A surface O atom (bonded to 2 Hf, and to O of the adsorbate; accepting an H bond from O; 0.2 Å below the adsorbate-free surface's top heavy atom) beside adsorbed atomic O on hydroxylated monoclinic HfO2(001), with 7.6 bridging OH per nm² (coverage 0.95 per nm²) was studied in r2SCAN+rVV10, where its shortest bond length O-Hf equals 2.14 Å, its longest bond length O-Hf equals 2.17 Å, its bond length O-O (to the adsorbate) equals 1.49 Å and its hydrogen-bond length from H to its acceptor (accepted from O) equals 1.81 Å.